| Crystal | System | Functional | Remark | Quadrupole coupling C_Q of ⁷¹Ga [MHz] |
|---|---|---|---|---|
| amorphous InGaZnO4 of low density (5.24 g/cm³) | Ga atom (bonded to 4 O; 3.78 Å from the defect) at an O vacancy holding one H (charge -1; as H on metal; the missing O was bonded to 1 In, 2 Ga and 1 Zn; nearest metals Zn at 1.6 Å, In at 2.0 Å, Ga at 2.3 Å, In at 3.2 Å and Ga at 3.4 Å) | HSE06 on r2SCAN geometries | such values missed their lab check; a learned potential made the glass; it may ionize in a larger cell; metals trap two of the electrons, and in HSE06 such forms are almost never as stable as charge +1 | 14.2 |